Simulation summary

When monoclinic C13H13N3OS (P2_1) is calculated with r²SCAN+rVV10, the CBM effective mass is 3.30 m_e.
We ran r²SCAN+U on CoTiTeO6 (P-31c) and found that its me* (DOS) is 1.5 m_e, its conduction band effective density of states Nc at room temperature is 4.4e+19 cm^-3, its energy distance to the next-lowest conduction band with the same spin orientation is 0.02 eV, its hole effective mass is 7.0 m_e, its mdh* is 11 m_e and its effective density of states at the valence band edge at room temperature is 9.7e+20 cm^-3.
We ran r²SCAN+U shifted to the HSE06 gap on cubic AcFeO3 (Pm-3m) and found that its direct optical absorption onset E_onset at 10 μm⁻¹ is 3.88 eV, its absorption coefficient at 589 nm from direct transitions is 0.00 per μm and its ideal solar cell efficiency η (thickness L = 0.5 μm, direct absorption) is 0.2 %.
We ran r2SCAN on hexagonal Mn4ZnInC2 (P-6m2) and found that its magnitude of CQ(In) is 246 MHz, its highest-frequency In NQR line is 41.0 MHz, its Vzz(C) is 0.48 ×10²¹ V/m² and its asymmetry parameter of the electric field gradient at C is 0.00.
We ran r2SCAN on tetragonal LaSc2Ir2 (I4/mmm) and found that its ρλ product along the least favorable axis is 20.5 ×10⁻¹⁶ Ω m².
We ran r2SCAN on monoclinic Rb2K2Sb2O5 (Cm) and found that its me* (DOS) is 3.7 m_e, its conduction band effective density of states Nc at room temperature is 1.8e+20 cm^-3, its energy separation between the two lowest conduction bands is 0.18 eV, its hole effective mass is 7.2 m_e, its mdh* is 7.4 m_e and its effective density of states at the valence band edge at room temperature is 5e+20 cm^-3.
When orthorhombic Ba2Ca3 (Cmce) is calculated with r2SCAN, the ρλ product along the least favorable axis is 108 ×10⁻¹⁶ Ω m².
We ran r2SCAN on Hf2Pt4Zn3 (C2/m) and found that its calculated band gap is 0.00 eV.
We ran r2SCAN on tetragonal La2Au2Sn (P4/mbm) and found that its absorption cross section per particle volume (C_abs/V) for a small sphere immersed in water, 400 to 700 nm is 20 μm²/μm³ and its absorption cross section per particle volume (C_abs/V) for a small sphere immersed in water, 700 to 1350 nm is 5.1 μm²/μm³.
When triclinic C12H16CuN2O8 (P-1) is calculated with r²SCAN+rVV10, the shear modulus μ is 9.0 GPa, the Young's modulus E is 24.6 GPa, the Poisson's ratio is 0.36, the crystallographic density Dx is 1.90 g cm⁻³, the bulk modulus (K) is 20.2 GPa and the universal anisotropy is 12.
When orthorhombic Ti2NbSnN (Cmcm) is calculated with r2SCAN, the magnitude of CQ(Nb) is 105 MHz, the highest-frequency Nb NQR line is 17.3 MHz, the Vzz(Sn) is 19.8 ×10²¹ V/m², the asymmetry parameter of the electric field gradient at Sn is 0.34, the Vzz(N) is 0.84 ×10²¹ V/m² and the asymmetry parameter of the electric field gradient at N is 0.66.
We ran r2SCAN on orthorhombic MoCrRuPt (Pmmm) and found that its ΔEf is -0.13 eV/atom.
When monoclinic PbZr3O7 (P2_1/m) is calculated with r²SCAN+SOC, the VB spin splitting is 0.00 meV, the VB spin-splitting coefficient α is 0.00 eV Å, the conduction-band spin splitting is 0.00 meV and the conduction-band spin-splitting constant α is 0.00 eV Å.
When monoclinic Li3NpSe4 (P2/c) is calculated with r2SCAN, the magnetization M is 0.00 μB per atom.
We ran r2SCAN on tetragonal CaYGa4 (I-4m2) and found that its interband contribution to ε2 at 3 eV is 13 and its interband contribution to ε2 at 5 eV is 8.7.
When orthorhombic Ba5In2As6 (Pbam) is calculated with r²SCAN+rVV10, the mean atomic volume is 32.1 Å³ per atom.